Computed values

With DFT (LDA), we obtain for the (10-10) surface of Ti6Pb2O in P-3m1 (5.1 Å film) a DOS within ~0.2 eV of EF of 1.343 states/eV per atom.

With SOGGA, we obtain for the (001) face of CoPd2 in #139 (22.2 Å slab) a DOS within ~0.2 eV of EF of 1.068 states/eV per atom, a spin polarisation near the Fermi level of -67.52 % and a maximum spin magnetic moment on a single atom of 2.075 μB.

Calculations on the (110) surface of AgSn4Se5 in I4/m (13.0 Å film) with BEEF-vdW yield a DOS within ~0.2 eV of EF of 0.363 states/eV per atom.

With DFT-HSE06, we obtain for the (110) face of TiNbRu2 in #123 (10.8 Å slab) (remark: doubtful) a DOS within ~0.2 eV of EF of 0.416 states/eV per atom.

With N12, we obtain for the (110) face of Ru5GeSi4 in #123 (4.1 Å slab) a DOS within ~0.2 eV of EF of 0.746 states/eV per atom.

With DFT-PBEsol, we obtain for MnCoPt2Ni2 in #10 a DOS within ~0.2 eV of EF of 1.215 states/eV per atom, a spin polarisation near the Fermi level of -1.43 %, a VRH shear modulus G of 93.92 GPa, an isotropic Young's modulus in the Voigt–Reuss–Hill (VRH) scheme of 244.6 GPa, a maximum spin magnetic moment on a single atom of 3.205 μB and a Poisson's ratio (Hill) of 0.302.

With DFT-r2SCAN, we obtain for the (001) face of Pd4P in #88 (11.1 Å slab) a DOS within ~0.2 eV of EF of 0.439 states/eV per atom.

With TASK, we obtain for a (100) film of ScZrIn (about 8 Å thick, with Ga for the outermost In) a DOS within ~0.2 eV of EF of 0.900 states/eV per atom.

Calculations on CoGaGe in #129 with DFT-PBEsol yield a DOS within ~0.2 eV of EF of 0.416 states/eV per atom, a spin polarisation near the Fermi level of 21.93 % and a maximum spin magnetic moment on a single atom of 0.500 μB.

Calculations on the (101) surface of Ta3Mo in P4/nmm (9.4 Å film) with DFT-PBEsol yield a DOS within ~0.2 eV of EF of 0.943 states/eV per atom.

Calculations on the (110) surface of MgLaAgIn in F-43m (7.7 Å film) with DFT-r2SCAN yield a DOS within ~0.2 eV of EF of 0.500 states/eV per atom.

With TM, we obtain for a (100) slab of SrIn2Bi (thickness t ≈ 10 Å (ordered-cell indices), Ga substitution at the outermost In sites) a DOS within ~0.2 eV of EF of 0.366 states/eV per atom.

Calculations on the (001) face of Sr3Au2Ga4 in #12 (16.9 Å slab) with DFT-HSE06 yield a DOS within ~0.2 eV of EF of 0.401 states/eV per atom.

With DFT-PBEsol, we obtain for the (110) face of La4AgAl in #123 (10.9 Å slab) a DOS within ~0.2 eV of EF of 1.282 states/eV per atom.

Calculations on the (100) surface of Cu8Sn in I4/mmm (7.8 Å film) with DFT-r2SCAN (remark: doubtful) yield a DOS within ~0.2 eV of EF of 0.323 states/eV per atom.

With DFT-PBEsol, we obtain for SrMgGa4 in P-6m2 a DOS within ~0.2 eV of EF of 0.278 states/eV per atom.

With HISS, we obtain for the (110) face of half-Heusler MgPdSb (11.1 Å slab) a DOS within ~0.2 eV of EF of 0.288 states/eV per atom.

With r²SCAN+SOC, we obtain for the (10-11) face of PdAu2Zn2 in #166 (10.8 Å slab) a DOS within ~0.2 eV of EF of 0.197 states/eV per atom.

Calculations on the (110) face of VMnGa in #107 (12.6 Å slab) with DFT-PBEsol yield a DOS within ~0.2 eV of EF of 0.762 states/eV per atom.

With DFT-HSE06, we obtain for the (10-10) face of Ca2RhZn3 in #194 (4.6 Å slab) a DOS within ~0.2 eV of EF of 0.469 states/eV per atom.

With DFT-r2SCAN, we obtain for the (11-20) face of PtAuAg2 in #166 (5.6 Å slab) (remark: doubtful) a DOS within ~0.2 eV of EF of 0.512 states/eV per atom.

With DFT-r2SCAN, we obtain for the (11-20) face of BaCaNi4Ge2 in #187 (6.1 Å slab) (remark: doubtful) a DOS within ~0.2 eV of EF of 0.637 states/eV per atom.

With DFT-r2SCAN, we obtain for the (110) face of Hf2ZrC3 in #139 (4.6 Å slab) a DOS within ~0.2 eV of EF of 0.076 states/eV per atom.

Calculations on the (110) surface of Pd5AgZn4 in P4/mmm (8.2 Å film) with r²SCAN+rVV10 (remark: doubtful) yield a DOS within ~0.2 eV of EF of 0.312 states/eV per atom.

Calculations on TiCo3 in #139 with DFT-PBEsol yield a DOS within ~0.2 eV of EF of 1.283 states/eV per atom, a Fermi-surface average of vF of 2.210 10⁵ m/s, a spin polarisation near the Fermi level of -59.16 % and a maximum spin magnetic moment on a single atom of 1.187 μB.

Calculations on Au4Ag3Al in #123 with DFT-PBEsol yield a DOS within ~0.2 eV of EF of 0.272 states/eV per atom.

With DFT-r2SCAN, we obtain for the (010) face of Y2ScAu in #44 (5.1 Å slab) a DOS within ~0.2 eV of EF of 1.926 states/eV per atom.

Calculations on NbRh2Zn in I4/mmm with optB88-vdW yield a DOS within ~0.2 eV of EF of 0.385 states/eV per atom and a Fermi-surface average of vF of 5.489 10⁵ m/s.

Calculations on the (101) face of Pd4As in #114 (7.6 Å slab) with r²SCAN+SOC yield a DOS within ~0.2 eV of EF of 0.557 states/eV per atom.

Calculations on the (001) face of AgCu in #11 (12.0 Å slab) with DFT-r2SCAN yield a DOS within ~0.2 eV of EF of 0.286 states/eV per atom.

Calculations on the (100) surface of MoSi2-type Au2Al in I4/mmm (10.0 Å film) with DFT (LDA) yield a DOS within ~0.2 eV of EF of 0.339 states/eV per atom.

Calculations on the (100) face of BaAu2BiSb in #129 (9.9 Å slab) with DFT-HSE06 yield a DOS within ~0.2 eV of EF of 0.264 states/eV per atom.